First-principles data

Q: What does r²SCAN+U give for CoMg₃₀MnO₃₂ (No. 123)?
A: The nearest neighbours (Mg–O) is 2.05 Å, the nearest neighbours (Co–O) is 2.07 Å and the nearest neighbours (Mn–O) is 2.14 Å.

Q: What does r²SCAN+rVV10 give for Ac₄AuS₇ (No. 12)?
A: The nearest neighbours (Au–S) is 2.37 Å and the nearest neighbours (Ac–S) is 2.82 Å.

Task: estimate the r²SCAN+rVV10 result for BaCe₂Cs₃S₆ (No. 12).
Answer: nearest neighbours (Ce–S) 2.82 Å, nearest neighbours (Ba–S) 3.11 Å and nearest neighbours (Cs–S) 3.38 Å

Q: What does r2SCAN give for Al₂La₂Mg₁₅ (No. 166)?
A: The nearest neighbours (Al–Al) is 2.78 Å, the nearest neighbours (Mg–Mg) is 2.93 Å and the nearest neighbours (La–Al) is 3.48 Å.

Task: estimate the r2SCAN result for Na2MnS3 (C2/m).
Answer: nearest neighbours (Mn–S) 2.37 Å and nearest neighbours (Na–S) 2.68 Å

Task: estimate the r2SCAN result for MnCu4Zn15 (P4/mmm).
Answer: nearest neighbours (Cu–Zn) 2.62 Å, nearest neighbours (Zn–Zn) 2.63 Å and nearest neighbours (Mn–Zn) 2.67 Å

Task: estimate the r2SCAN result for HfMnRu2 (P4/mmm).
Answer: nearest neighbours (Hf–Ru) 2.71 Å and nearest neighbours (Mn–Ru) 2.71 Å

Task: estimate the r²SCAN+U result for F₄SnV (No. 65).
Answer: nearest neighbours (V–F) 2.07 Å and nearest neighbours (Sn–F) 2.38 Å

Q: What does r²SCAN+rVV10 give for K2Tl2HgBr6 (C2/m)?
A: The nearest neighbours (Hg–Br) is 2.83 Å, the nearest neighbours (K–Br) is 3.23 Å and the nearest neighbours (Tl–Br) is 3.23 Å.

Task: estimate the r²SCAN+rVV10 result for Cs₃O (No. 193).
Answer: nearest neighbours (Cs–O) 2.84 Å

Task: estimate the r2SCAN result for Ga₂In₈Mg (No. 65).
Answer: nearest neighbours (In–Ga) 2.88 Å and nearest neighbours (Mg–In) 3.14 Å

Task: estimate the r²SCAN+U result for F₉FeK₃Zn₂ (No. 12).
Answer: nearest neighbours (Zn–F) 2.01 Å, nearest neighbours (Fe–F) 2.05 Å and nearest neighbours (K–F) 2.85 Å

Task: estimate the r2SCAN result for Cu₃Ni₃Zn₂ (No. 47).
Answer: nearest neighbours (Ni–Zn) 2.47 Å, nearest neighbours (Ni–Cu) 2.48 Å and nearest neighbours (Cu–Cu) 2.50 Å

Q: What does r²SCAN+U give for AgMnO2 (C2/m)?
A: The nearest neighbours (Mn–O) is 1.93 Å and the nearest neighbours (Ag–O) is 2.09 Å.

Task: estimate the r²SCAN+rVV10 result for Cl₂GdH (No. 194).
Answer: nearest neighbours (Gd–H) 2.18 Å and nearest neighbours (Gd–Cl) 2.80 Å

Q: What does r2SCAN give for MgCdS2 (P3m1)?
A: The nearest neighbours (Cd–S) is 2.45 Å and the nearest neighbours (Mg–S) is 2.48 Å.

Q: What does r2SCAN give for La2Pd4ZnP3 (P-4m2)?
A: The nearest neighbours (Pd–P) is 2.40 Å, the nearest neighbours (Pd–Zn) is 2.47 Å and the nearest neighbours (La–P) is 3.20 Å.

Q: What does r2SCAN give for K₃NpS₆Zr₂ (No. 12)?
A: The nearest neighbours (Zr–S) is 2.61 Å, the nearest neighbours (Np–S) is 2.78 Å and the nearest neighbours (K–S) is 3.05 Å.

Q: What does r2SCAN give for Ni₂Sc₅Y₂ (No. 64)?
A: The nearest neighbours (Ni–Ni) is 2.30 Å, the nearest neighbours (Sc–Ni) is 2.57 Å and the nearest neighbours (Y–Y) is 3.36 Å.

Q: What does r²SCAN+U give for GeO₄U (No. 141)?
A: The nearest neighbours (Ge–O) is 1.76 Å and the nearest neighbours (U–O) is 2.28 Å.

Q: What does r2SCAN give for Co₂SnTi₂ (No. 65)?
A: The nearest neighbours (Co–Co) is 2.50 Å, the nearest neighbours (Co–Sn) is 2.51 Å and the nearest neighbours (Ti–Co) is 2.52 Å.

Q: What does r2SCAN give for FeMn₄Ta₅ (No. 123)?
A: The nearest neighbours (Ta–Mn) is 2.63 Å and the nearest neighbours (Ta–Fe) is 2.64 Å.

Task: estimate the r2SCAN result for Ru₆Sc₅W (No. 65).
Answer: nearest neighbours (W–Ru) 2.65 Å and nearest neighbours (Sc–Ru) 2.70 Å

Task: estimate the r²SCAN+rVV10 result for Ag₂Rb₂S₃SeZr (No. 1).
Answer: nearest neighbours (Zr–S) 2.42 Å, nearest neighbours (Ag–S) 2.56 Å, nearest neighbours (Zr–Se) 2.56 Å and nearest neighbours (Rb–S) 3.47 Å

Q: What does r2SCAN give for BaCsErO₃ (No. 63)?
A: The nearest neighbours (Er–O) is 2.09 Å, the nearest neighbours (Ba–O) is 2.55 Å and the nearest neighbours (Cs–O) is 3.15 Å.

Q: What does r2SCAN give for AlPtScZn (No. 216)?
A: The nearest neighbours (Pt–Al) is 2.74 Å, the nearest neighbours (Sc–Pt) is 2.74 Å and the nearest neighbours (Sc–Zn) is 2.74 Å.

Q: What does r²SCAN+rVV10 give for BiPt₂SnSr (No. 11)?
A: The nearest neighbours (Pt–Sn) is 2.61 Å, the nearest neighbours (Pt–Bi) is 2.80 Å and the nearest neighbours (Sr–Pt) is 3.12 Å.

Q: What does r2SCAN give for GeO₆PdSb (No. 15)?
A: The nearest neighbours (Ge–O) is 1.87 Å, the nearest neighbours (Sb–O) is 1.95 Å and the nearest neighbours (Pd–O) is 2.06 Å.

Task: estimate the r²SCAN+rVV10 result for Cl₆InKPa (No. 163).
Answer: nearest neighbours (Pa–Cl) 2.65 Å, nearest neighbours (K–Cl) 3.11 Å and nearest neighbours (In–Cl) 3.14 Å

Q: What does r2SCAN give for AgCLa (No. 12)?
A: The nearest neighbours (C–C) is 1.33 Å, the nearest neighbours (La–C) is 2.58 Å and the nearest neighbours (Ag–Ag) is 2.65 Å.

Task: estimate the r2SCAN result for Cs₂O₄Ru (No. 62).
Answer: nearest neighbours (Ru–O) 1.76 Å and nearest neighbours (Cs–O) 3.02 Å

Task: estimate the r2SCAN result for Bi₂Na₃S₆Tb (No. 12).
Answer: nearest neighbours (Tb–S) 2.77 Å, nearest neighbours (Bi–S) 2.82 Å and nearest neighbours (Na–S) 2.91 Å